{"formula": "O₅Sm₂Ti", "sg": "Pnma, no. 62", "xc": "DFT (r2SCAN)", "splitting of the top two valence bands [eV]": 0.00}
{"formula": "Ti3TaTe8", "sg": "R-3m", "xc": "r2SCAN+rVV10", "first-neighbor distance r(Ti–Te) [Å]": 2.77, "first-neighbor distance r(Ta–Te) [Å]": 2.79}
{"formula": "Cu₃La₂Si", "sg": "Fmmm, no. 69", "xc": "DFT (r2SCAN)", "interband contribution to ε_2 at 3 eV": 9.1, "interband contribution to ε_2 at 5 eV": 7.2}
{"formula": "Ag₂AsSe₅", "sg": "P1, no. 1", "xc": "r2SCAN+rVV10", "bulk modulus B_0 [GPa]": 22}
{"formula": "La₅MnO₁₆Os₃", "sg": "P1̄, no. 2", "xc": "r2SCAN+U", "formation energy relative to the convex hull [meV atom⁻¹]": 0.0, "ρ_calc [g cm⁻³]": 8.05, "E_form (SOC) [eV per atom]": -2.709}
{"formula": "IrMgNiSn", "sg": "I4̄m2, no. 119", "xc": "DFT (r2SCAN)", "volume-specific absorption cross-section σ_abs/V of a small sphere in H₂O (400–700 nm) [μm²/μm³]": 19, "volume-specific absorption cross-section σ_abs/V of a small sphere in H₂O (700–1350 nm) [μm²/μm³]": 5.9}
{"formula": "AlIrZn₂", "sg": "I4/mmm, no. 139", "xc": "DFT (r2SCAN)", "Ir 5d orbital occupancy per atom": 8.5, "occupied Ir 5d band center relative to the Fermi level [eV]": -3.01, "Zn 3d orbital occupancy per atom": 9.9, "occupied Zn 3d band center relative to the Fermi level [eV]": -7.87, "Al 3p orbital occupancy per atom": 2.7, "occupied Al 3p band center relative to the Fermi level [eV]": -4.96}
{"formula": "CaIr₂Zr", "sg": "P4/mmm, no. 123", "xc": "DFT (r2SCAN)", "elastic constant C11 [GPa]": 208, "elastic constant C12 [GPa]": 90.8, "elastic constant C13 [GPa]": 93.4, "elastic constant C33 [GPa]": 190, "elastic constant C44 [GPa]": 59.3, "elastic constant C66 [GPa]": 65.4}
{"formula": "YRhSi", "sg": "P4/nmm", "xc": "DFT (r2SCAN)", "average volume per atom [Å^3/atom]": 18.8}
{"formula": "RhSi4P4", "sg": "P1", "xc": "DFT (r2SCAN)", "unscreened plasma energy of the conduction electrons [eV]": 3.03, "minimum principal-axis bare plasma energy ħω_p,min [eV]": 2.43, "solar energy absorption of an opaque layer [%]": 61, "VLT (10 nm film) [%]": 58, "bandwidth of hyperbolic dispersion [eV]": 0.00, "average interband ε₂ between 800 and 2500 nm": 12}
{"formula": "Mo₃Te₃Tl", "sg": "P6₃/m, no. 176", "xc": "r2SCAN+rVV10", "main component V_zz of the EFG tensor at Mo [×10²¹ V/m²]": -7.02, "(V_xx − V_yy)/V_zz at the Mo site": 0.41, "magnitude of the Mo quadrupole coupling constant [MHz]": 3.74, "highest nuclear quadrupole resonance frequency of molybdenum [MHz]": 1.09, "main component V_zz of the EFG tensor at Te [×10²¹ V/m²]": -14.5, "(V_xx − V_yy)/V_zz at the Te site": 0.97}
{"formula": "Ba₂InO₆Pu", "sg": "I4/m, no. 87", "xc": "r2SCAN+U", "formation energy relative to the convex hull [meV atom⁻¹]": 0.0, "ρ_calc [g cm⁻³]": 7.78}
{"formula": "Be₁₇Zr₂", "sg": "R3̄m, no. 166", "xc": "DFT (r2SCAN)", "main component V_zz of the EFG tensor at Zr [×10²¹ V/m²]": -1.69, "(V_xx − V_yy)/V_zz at the Zr site": 0.00, "magnitude of the Zr quadrupole coupling constant [MHz]": 7.19, "highest nuclear quadrupole resonance frequency of zirconium [MHz]": 2.16}
{"formula": "Mg₂Sn₂Y", "sg": "Cmcm, no. 63", "xc": "DFT (r2SCAN)", "L* (CIELAB colour)": 83, "CIE a*": 0.00, "CIELAB yellow-blue coordinate b*": 0.00, "chroma in the CIE L*a*b* colour space": 0.00}
{"formula": "Ir₂La₂Mg", "sg": "C2/c, no. 15", "xc": "DFT (r2SCAN)", "rigidity modulus [GPa]": 28.9, "elastic modulus [GPa]": 77.6, "lateral contraction ratio ν": 0.34, "ρ_calc [g cm⁻³]": 9.74, "bulk modulus [GPa]": 83.0, "A_U": 0.53}
{"formula": "La2PdP2", "sg": "P63/mmc", "xc": "DFT (r2SCAN)", "volume-specific absorption cross-section σ_abs/V of a small sphere in H₂O (400–700 nm) [μm²/μm³]": 12, "volume-specific absorption cross-section σ_abs/V of a small sphere in H₂O (700–1350 nm) [μm²/μm³]": 3.6}
{"formula": "AgNbO₈P₂", "sg": "C2/m, no. 12", "xc": "r2SCAN shifted to the HSE06 gap", "refractive index along the b axis at 589 nm": 1.83, "principal refractive index at 589 nm (42° from a)": 1.85, "index of refraction at 589 nm for light polarized 33° from the c-axis": 1.88}
{"formula": "BaTc(PO4)2", "sg": "C2/m", "xc": "hybrid DFT (HSE06)", "calculated smallest direct band-gap energy E_g,dir [eV]": 3.40}
{"formula": "CuF₆Zn", "sg": "R3̄, no. 148", "xc": "DFT (r2SCAN)", "N(E_F) [per eV per atom]": 0.25}
{"formula": "Mo₂VW₂", "sg": "R3̄m, no. 166", "xc": "DFT (r2SCAN)", "average volume per atom [Å^3/atom]": 15.3}
{"formula": "AgPt₂Y", "sg": "P4/mmm, no. 123", "xc": "DFT (r2SCAN)", "N(E_F) [per eV per atom]": 0.15}
{"formula": "Ba₂Mg₃Pt₂", "sg": "C2/m, no. 12", "xc": "DFT (r2SCAN)", "worst-axis resistivity scaling figure of merit ρ_0 × λ [×10⁻¹⁶ Ω m²]": 33.2}
{"formula": "GaGeSc₂", "sg": "P2₁/m, no. 11", "xc": "DFT (r2SCAN)", "average interband ε₂ between 800 and 2500 nm": 21}
{"formula": "Ba₂Pd₅Sn₃", "sg": "Ibam, no. 72", "xc": "DFT (r2SCAN)", "N(E_F) [per eV per atom]": 0.49}